## Mn<sub>2</sub>AlSi in Pmmm, No. 47
DFT-r2SCAN results
L* (CIELAB colour): 77
color coordinate a*: 0.00
b* coordinate in CIELAB colour space: 1
C*: 1